DFT results

| Crystal | Functional | Remark | Diffuson thermal conductivity (Allen-Feldman) at room temperature [W/m·K] | Thermal diffusivity κ/(ρc) at room temperature [mm²/s] |
|---|---|---|---|---|
| In0.7Zn0.2Sn0.1O1.45 glass | r2SCAN+rVV10 | a learned potential made the glass; this method failed its lab check; its conductivities tend to be low | 0.782 | 0.312 |
| Ta0.8Al0.12Nb0.08O2.38 glass | r2SCAN+rVV10 | a learned potential made the glass; this method failed its lab check; its conductivities tend to be low | 0.666 | 0.306 |
| As17P9Sb23Se51 glass | r2SCAN+rVV10 | a learned potential made the glass; this method failed its lab check; its conductivities tend to be low | 0.160 | 0.117 |
| amorphous Si56Ca44 oxide | r2SCAN+rVV10 | a learned potential made the glass; this method failed its lab check; its conductivities tend to be low | 0.777 | 0.396 |
| Zr0.55Nb0.25Al0.2O2.025 glass | r2SCAN+rVV10 | a learned potential made the glass; this method failed its lab check; its conductivities tend to be low | 1.01 | 0.409 |
| As28Ga12Ge11Se49 glass | r2SCAN+rVV10 | a learned potential made the glass; this method failed its lab check; its conductivities tend to be low | 0.180 | 0.125 |
| Ag22As29Ge19Se30 glass | r2SCAN+rVV10 | a learned potential made the glass; this method failed its lab check; its conductivities tend to be low | 0.208 | 0.124 |
| amorphous Ga32In24Sn24Zn20 oxide | r2SCAN+rVV10 | a learned potential made the glass; this method failed its lab check; its conductivities tend to be low | 0.796 | 0.312 |
| As14Se12Te74 glass | r2SCAN+rVV10 | a learned potential made the glass; this method failed its lab check; its conductivities tend to be low | 0.139 | 0.121 |
| amorphous Ti65Zr27Si8 oxide | r2SCAN+rVV10 | a learned potential made the glass; this method failed its lab check; its conductivities tend to be low | 1.13 | 0.436 |
| Si0.9Mg0.1OxNy glass (N/(N+O) = 0.25) | r2SCAN+rVV10 | a learned potential made the glass; this method failed its lab check; its conductivities tend to be low | 0.980 | 0.536 |
| amorphous Ta60Al24Ge16 oxide | r2SCAN+rVV10 | a learned potential made the glass; this method failed its lab check; its conductivities tend to be low | 0.701 | 0.316 |
| amorphous Ge5Te64Se31 | r2SCAN+rVV10 | a learned potential made the glass; this method failed its lab check; its conductivities tend to be low | 0.138 | 0.117 |
| Ge15S21Sb17Te47 glass | r2SCAN+rVV10 | a learned potential made the glass; this method failed its lab check; its conductivities tend to be low | 0.133 | 0.111 |
| Si0.63Y0.25Al0.12O1.815 glass | r2SCAN+rVV10 | a learned potential made the glass; this method failed its lab check; its conductivities tend to be low | 0.775 | 0.402 |
| In0.53Al0.21Zn0.16Sn0.1O1.47 glass | r2SCAN+rVV10 | a learned potential made the glass; this method failed its lab check; its conductivities tend to be low | 0.784 | 0.311 |
| Bi0.68Ga0.22Pb0.1O1.45 glass | r2SCAN+rVV10 | a learned potential made the glass; this method failed its lab check; its conductivities tend to be low | 0.433 | 0.223 |
| amorphous C63B32H5 at 2.732 g/cm³ | r2SCAN+rVV10 | a learned potential made the glass; the glass is under strong stress; this method failed its lab check; its conductivities tend to be low | 1.93 | 0.830 |
| amorphous Hf54Mg38Sr8 oxynitride with 6% N | r2SCAN+rVV10 | a learned potential made the glass; this method failed its lab check; its conductivities tend to be low | 0.817 | 0.325 |
| As17Ge14Se57Te12 glass | r2SCAN+rVV10 | a learned potential made the glass; this method failed its lab check; its conductivities tend to be low | 0.140 | 0.109 |
| Ge45S55 glass | r2SCAN+rVV10 | a learned potential made the glass; this method failed its lab check; its conductivities tend to be low | 0.251 | 0.164 |
| amorphous Si91B9 at 2.336 g/cm³ | r2SCAN+rVV10 | a learned potential made the glass; this method failed its lab check; its conductivities tend to be low | 0.798 | 0.457 |
| Si0.52Al0.35Y0.13OxNy glass (N/(N+O) = 0.15) | r2SCAN+rVV10 | a learned potential made the glass; this method failed its lab check; its conductivities tend to be low | 1.00 | 0.478 |
| amorphous Si60Mg40 oxynitride with 51% N | r2SCAN+rVV10 | a learned potential made the glass; this method failed its lab check; its conductivities tend to be low | 1.23 | 0.545 |